Calculated properties

orthorhombic PdAl12 (Cmmm, #65), compare: mixture by PBEsol against the same mixture -> energy in PBEsol above the mixture of its competing phases 39 meV per atom